Q: What does r2SCAN give for a neutral In vacancy defect in tetragonal intermetallic SrMgIn3 [I-4m2, no. 119] (site 4e at 0 0 0.39, In-rich)?
A: The unrelaxed formation energy is 1.38 eV.

Task: estimate the r2SCAN result for a neutral vanadium vacancy defect in orthorhombic intermetallic TaVMn [Cmcm, no. 63] (V-rich) (remark: ends as Mn on V's site beside a vacancy of Mn).
Answer: unrelaxed formation energy 3.85 eV

Task: estimate the r2SCAN result for a neutral In vacancy defect in trigonal intermetallic Pt2In3 [P-3m1, no. 164] (site 1a at 0 0 0, In-rich).
Answer: unrelaxed formation energy 1.92 eV and change of net moment 0.0 μB

Q: What does r2SCAN give for a neutral Nb vacancy defect in ilmenite LN (Nb-rich)?
A: The unrelaxed formation energy is 18.37 eV and the change of net moment is 1 μB.

Task: estimate the r2SCAN result for a neutral Sr vacancy defect in orthorhombic barium strontium oxide (Ba3Sr4O7) [Immm, no. 71] (site 4i at 0 0 0.43, Sr-rich).
Answer: unrelaxed formation energy 9.22 eV

Task: estimate the r2SCAN result for a neutral Co vacancy defect in cubic silver cobalt sulfide (AgCo2S4) [Fd-3m, no. 227] (Co-rich) (remark: ends as S on Co's site beside a vacancy of S).
Answer: unrelaxed formation energy 4.01 eV and change of net moment 0.0 μB

Q: What does r2SCAN give for a neutral Ni vacancy defect in tetragonal intermetallic SrNiRhSn2 [P4/nmm, no. 129] (Ni-rich)?
A: The unrelaxed formation energy is 0.64 eV and the change of net moment is 0.0 μB.

Task: estimate the r2SCAN result for a neutral N vacancy defect in rock-salt manganese mononitride (N-rich).
Answer: unrelaxed formation energy 0.92 eV and change of net moment 0.0 μB

Task: estimate the r2SCAN result for a neutral Mg vacancy defect in rhombohedral intermetallic Ba2Mg12Al5 [R-3m, no. 166] (site 18h at 0.16 0.84 0.18, Mg-rich).
Answer: unrelaxed formation energy 0.97 eV

Task: estimate the r2SCAN result for a neutral Pd vacancy defect in cubic barium palladium germanide (BaPdGe) [P2_13, no. 198] (Pd-rich).
Answer: unrelaxed formation energy 2.13 eV and change of net moment 0.0 μB

Task: estimate the r2SCAN result for a neutral Sc vacancy defect in rhombohedral Sc6TeO12 [R-3, no. 148] (Sc-rich).
Answer: unrelaxed formation energy 15.62 eV and change of net moment 1 μB

Task: estimate the r2SCAN result for a neutral Ba vacancy in BaTa6O16 [Amm2] (Ba-rich).
Answer: unrelaxed formation energy 9.90 eV

Task: estimate the r2SCAN result for a neutral O vacancy defect in monoclinic lanthanum silver oxide (La2Ag2O5) [C2/m, no. 12] (site 4i at 0.41 0 0.62, O-rich).
Answer: unrelaxed formation energy 2.10 eV and change of net moment 0.0 μB

Task: estimate the r2SCAN result for a neutral Cu vacancy defect in rhombohedral Cu3Mg2SbO6 [R-3c, no. 167] (Cu-rich).
Answer: unrelaxed formation energy 1.52 eV

Q: What does r2SCAN give for a neutral B vacancy defect in orthorhombic yttrium tungsten boride (YWB4) [Pbam, no. 55] (site 4h at 0.11 0.55 0.5, B-rich)?
A: The unrelaxed formation energy is 3.83 eV.

Task: estimate the r2SCAN result for a neutral Zr vacancy defect in tetragonal intermetallic Zr2Co [I4/mcm, no. 140] (Zr-rich) (remark: ends as Co on Zr's site beside a vacancy of Co).
Answer: unrelaxed formation energy 3.22 eV and change of net moment 0.2 μB